Within ωB97M-V/SMD//B3LYP-D4, the first transition state for Hf–O bond cleavage in Hf(OH)3-OHf(OH)3 (HfO2 cluster model) by H3PO4 in water (3 further explicit waters, etchant at 1 mol/L, a path on which the metal first binds the new group; at this point: Hf-O forms) is found to have a Wiberg bond order between the central Hf and the leaving O of 0.45, an IAO charge on the central Hf atom of 1.75 e, an intrinsic atomic orbital (IAO) charge of the departing oxygen of -0.80 e and a Wiberg index of the developing Hf···O bond of 0.11.
The etch step (*N)2(*NH)GeF + HF(g) + H2O(g) → (*N)2GeF2···*NH2 + H2O(g) (HF adding across the Ge-N back bond (to *NH), with H2O as the proton's relay; Ge in place of the reacting Si atom) on β-phase Si3N4 (0001) surface functionalized with NH2 at 6.0 groups/nm² and NH at 6.0 groups/nm² (periodic slab with a lateral area of 1.50 nm²) was studied in transition-state theory on rev-vdW-DF2//r2SCAN+rVV10 (remark: r2SCAN+rVV10 missed its lab check on barriers), where its log10(k/s⁻¹) for barrier crossing from the adsorbed state at 25 °C equals -3.7, its log10(k/s⁻¹) for barrier crossing from the adsorbed state at 250 °C equals 2.9 and its log10(k/s⁻¹) for barrier crossing from the adsorbed state at 600 °C equals 6.5.
the Si(CH2SiH3)(OH)2-NHSiH3 cluster model of SiCN at the second transition state of H3PO4-mediated Si–N bond hydrolysis in water (3 further explicit waters, etchant at 1 mol/L, associative path; at this point: H transfer) was studied in ωB97M-V/SMD//B3LYP-D4, where its Wiberg bond order between the central Si and the leaving N equals 0.37, its IAO charge on the central Si atom equals 1.74 e and its intrinsic atomic orbital (IAO) charge of the departing nitrogen equals -0.94 e.
The reaction [C6H7N]* + MoO2Cl2 → [C6H7N]·MoO2Cl2 at a full inhibitor layer of aniline (bound by aniline → aniline*; 0.9 per nm²) on amorphous Al2O3 with 7.2 × 10¹⁴ F atoms/cm² (1.11 nm² supercell, gas pressure 10 Pa) was studied in transition-state theory on rev-vdW-DF2//r2SCAN+rVV10 (remark: not checked against measurements; one patch of a glass that a learned potential made; the slab has a lower form; with estimated vibrations), where its Arrhenius activation energy referenced to the adsorbed state at 400 °C equals 1.40 eV, its log10 of the forward rate constant from the adsorbed state (s⁻¹) at 400 °C equals 2.7, its log10(k_rev/s⁻¹) at 400 °C equals 12.7, its Arrhenius activation energy for product desorption into the gas phase at 400 °C equals 0.74 eV, its log10 of the rate coefficient for desorption of the gaseous product in s⁻¹ at 400 °C equals 12.8 and its log10 of the reactive sticking probability at 400 °C equals -9.6.
An O atom (neighbours Ga at 1.84 Å (which has 4 O), Zn at 1.99 Å (5 O), In at 2.11 Å (5 O); 2.63 Å from the defect) at interstitial H (charge 0; as H on metal; nearest metals Zn at 1.9 Å, Zn at 1.9 Å, In at 2.8 Å, In at 3.0 Å and Ga at 3.2 Å) in amorphous In-Ga-Zn oxide (In:Ga:Zn = 2:3:1) was studied in r2SCAN (remark: a learned potential made the glass; this form is never the stable one in HSE06), where its ¹⁷O a_iso equals -10.6 MHz, its principal ¹⁷O HFCC (smallest in magnitude) equals 1.3 MHz, its principal value of A(¹⁷O) with the second-largest magnitude equals 1.7 MHz and its largest-magnitude principal component of the oxygen-17 hyperfine interaction equals -34.8 MHz.
Within optB88-vdW//rev-vdW-DF2, the CH3 adsorbate on the N/Ti-terminated TiN(100) facet (remark: the same calculation in rev-vdW-DF2 missed its lab check) is found to have an adsorption energy ΔE_ads (exothermic negative) of -1.88 eV and a reaction energy of formation from gaseous CH4 and gaseous H2 of 0.53 eV.
A neutral As atom on Si's site in clean Si(001)-2×1 whose outermost atomic layer is Sb (2.36 nm² slab cell) was studied in HSE06-D3(BJ)//r2SCAN+rVV10 (remark: r2SCAN+rVV10 missed its lab check; includes a rearrangement of the surface; its electronic state is in doubt), where its E_seg(9→3), site below a dimer row, negative = favourable equals 0.04 eV.
Within HSE06-D3(BJ)//r2SCAN+rVV10, the reaction Ga(CH3)3(g) → Ga(CH3)2* + CH3* (dissociative adsorption; Ga(CH3)2 goes to the N rest atom and CH3 to the Al adatom) at an adatom and the nearest rest atom (bare Al and bare N) on bare AlN(000-1)-2×2 surface with Al adatoms (1.00 nm² slab cell) (remark: not checked against measurements) is found to have an adsorption energy before reaction (negative if bound) of -3.23 eV and a reaction energy relative to the separated reactants of -3.88 eV.